Within PET-OMat-S (machine-learned potential), IrCo3Ta4Ge4 (space group #6) is found to have a bulk modulus of 214 GPa. ordered Cd0.8Zn0.2Se0.6S0.4 (space group #5) was studied in PET-OMat-S (machine-learned potential), where its bulk modulus equals 50 GPa. Within MACE-MPA-0 (machine-learned potential), Cu4Ni3Co (space group #160) is found to have a bulk modulus of 165 GPa. AuPt3NiSc (space group #160) was studied in DFT (PBEsol), where its bulk modulus equals 207 GPa. Within DFT (PBEsol), Al5NiCoTi4 (space group #6) is found to have a bulk modulus of 124 GPa. GaHf3N (space group #63) was studied in PET-OMAD-S (machine-learned potential), where its bulk modulus equals 146 GPa. CaPb2Te3 (space group P-3m1) was studied in DFT (PBEsol), where its bulk modulus equals 43 GPa. Within DFT (PBEsol), Ni7Ca3Si2 (space group #166) is found to have a bulk modulus of 112 GPa. Within hybrid DFT (HSE06), Cu5Sc (space group #216) is found to have a bulk modulus of 113 GPa. Within DFT (r2SCAN), GaAg2SrSi (space group #107) is found to have a bulk modulus of 70 GPa. Within PET-MAD-S 1.6 (machine-learned potential), GaLuC (space group #11) is found to have a bulk modulus of 110 GPa. W3Mo3Al2 (space group R32) was studied in PET-MAD-S 1.6 (machine-learned potential), where its bulk modulus equals 206 GPa. InAsO4 (space group #141) was studied in DFT (PBEsol), where its bulk modulus equals 141 GPa. Pd3Pt12V (space group #123) was studied in PET-OMat-S (machine-learned potential), where its bulk modulus equals 227 GPa. Ti2CuAl4 (space group R3m) was studied in PET-MAD-S 1.6 (machine-learned potential), where its bulk modulus equals 96 GPa. Within MACE-MPA-0 (machine-learned potential), Cd2Rb2OSeS (space group #2) is found to have a bulk modulus of 22 GPa. Within DFT (PBEsol), Bi2In3Ba2 (space group #12) is found to have a bulk modulus of 35 GPa. Within MACE-MPA-0 (machine-learned potential), Cu2SiSe3 (space group #36) is found to have a bulk modulus of 60 GPa. HfTiMoCo (space group F-43m) was studied in DFT (PBEsol), where its bulk modulus equals 180 GPa. Ni2Pd3Fe3Mn2 (space group #99) was studied in DFT (PBEsol) (remark: not the ground state), where its bulk modulus equals 180 GPa. Al2W12MoNb (space group #12) was studied in DFT (PBEsol), where its bulk modulus equals 277 GPa. LiSbO2 (space group #11) was studied in SevenNet-l3i5 (machine-learned potential), where its bulk modulus equals 8 GPa. ZrMg2O4 (space group #12) was studied in rigid-ion Morse (force field), where its bulk modulus equals 49 GPa. NiRu4Hf5 (space group #123) was studied in MACE-MPA-0 (machine-learned potential), where its bulk modulus equals 175 GPa.